Calculated properties

Crystal & Symmetry & System & Functional & Result \\
\hline
Ni$_{2}$Ag$_{2}$Cu$_{2}$Al$_{9}$ & P3m1 & magnesium-on-copper substitution (site 2 of 2), 1-in-6 replacement & GAM & density of states within about 0.4 eV of the Fermi level 0.256 states/eV per atom \\
FeCo4Pt & - & (10-10) film, about 10 Å thick, with Pd for the outermost Co & PBEsol & net magnetic moment 1.38 μB per atom \\
WRh & P4/mmm & - & PET-OMAD-S (machine-learned potential) & formation energy -0.16 eV per atom \\
Li$_{3}$BiO$_{4}$ & P2/c & fluorine-on-oxygen substitution (6-fold site), with 4.17% fluorine & r2SCAN & net spin moment of the cell 1 μB; largest spin moment on one atom 0.232 μB \\
CoSeBr & C2/m & sheet, 4 layers & HSE06 & computed band gap 1.90 eV \\
HNiOF & R3m & palladium-on-nickel substitution, 1-in-7 replacement & DSH & largest spin moment on one atom 1.831 μB \\
enargite-type Cu$_{3}$SbS$_{4}$ & - & zinc-on-copper substitution (site 1 of 2), 1-in-12 replacement & HSE06 & substitution energy -0.06 eV \\
Ta$_{3}$NbV$_{6}$Si$_{6}$ & Amm2 & lead-on-vanadium substitution (14-fold site), with 16.7% lead & r2SCAN+SOC & density of states within about 0.4 eV of the Fermi level 0.645 states/eV per atom \\